DFT results

Crystal; Space group; Theory; Result; experiment
HfOsP; P-62m; DFT (r2SCAN); "ρ 14.72 g/cc; formation energy with respect to competing phases 15 meV/atom; crystal binding energy relative to isolated atoms 6.91 eV/atom; total density of states (TDOS) at EF 0.62 per eV per atom"; -
Mn₂Bi₂O₃Se₂; I4/mmm, #139; DFT (r2SCAN); "ρ 7.89 g/cc; formation energy with respect to competing phases 123 meV/atom; crystal binding energy relative to isolated atoms 3.93 eV/atom; total density of states (TDOS) at EF 0.02 per eV per atom"; -
Sr₂B₂O₅; P4/nbm, #125; DFT (r2SCAN); "ρ 4.28 g/cc; crystal binding energy relative to isolated atoms 6.30 eV/atom"; -
pentlandite Co₉S₈; -; DFT (r2SCAN); "ρ 5.70 g/cc; formation energy with respect to competing phases 51 meV/atom; crystal binding energy relative to isolated atoms 4.32 eV/atom; total density of states (TDOS) at EF 0.30 per eV per atom"; density = 5.321 g/cm³ (pycnometry), cohesive energy = 4.23 eV per atom
BiMn₂P; P6₃/mmc, #194; DFT (r2SCAN); "ρ 7.58 g/cc; formation energy with respect to competing phases 163 meV/atom; crystal binding energy relative to isolated atoms 3.28 eV/atom; total density of states (TDOS) at EF 0.60 per eV per atom"; -
BaSr2AlO4F; I4/mcm; DFT (r2SCAN); "ρ 5.26 g/cc; formation energy with respect to competing phases -12 meV/atom; crystal binding energy relative to isolated atoms 5.75 eV/atom"; -
Mn₂LaSi₂; I4/mmm, #139; DFT-PBE; "ρ 5.92 g/cc; formation energy with respect to competing phases -18 meV/atom; crystal binding energy relative to isolated atoms 4.76 eV/atom; total density of states (TDOS) at EF 0.66 per eV per atom"; -
YMnAsO; I4mm; r²SCAN+rVV10; "ρ 5.41 g/cc; formation energy with respect to competing phases 53 meV/atom; crystal binding energy relative to isolated atoms 5.56 eV/atom; total density of states (TDOS) at EF 0.12 per eV per atom"; -
CaZnOSe; P63mc; DFT (r2SCAN); "ρ 4.45 g/cc; formation energy with respect to competing phases 27 meV/atom; crystal binding energy relative to isolated atoms 4.24 eV/atom"; -
FeSrLiAs₂; P3m1, #156; DFT (r2SCAN); "ρ 4.49 g/cc; formation energy with respect to competing phases 102 meV/atom; crystal binding energy relative to isolated atoms 3.47 eV/atom"; -
TiCo₂Si; Fm-3m, #225; DFT (r2SCAN); "ρ 6.90 g/cc; formation energy with respect to competing phases -98 meV/atom; crystal binding energy relative to isolated atoms 5.39 eV/atom; total density of states (TDOS) at EF 0.20 per eV per atom"; -
LaCoO₄B; Pm, #6; DFT (r2SCAN); "ρ 5.36 g/cc; formation energy with respect to competing phases 171 meV/atom; crystal binding energy relative to isolated atoms 6.30 eV/atom; total density of states (TDOS) at EF 0.15 per eV per atom"; -